- amorphous HfO2 bearing 6.7 OH groups per square nanometer, Al atom (in C4H10AlO; bonded to O and C, and to 2 O of the surface) of the adsorbed product of the step O-H* + AlMe2(OiPr) → O-AlMe(OiPr)* + CH4, adsorbed at a surface density of 0.84 × 10¹⁴ per cm²: PBEsol ΔSCF on r2SCAN+rVV10 geometries (remark: its lab check passed, but had no case like this; one small patch, and a learned potential made the glass; its calibration, in a metal, may not carry over; the product may have lower forms) core-level Al 2p3/2 binding energy (from the vacuum level of the adsorbate-free surface, calibrated to one measured line) 77.81 eV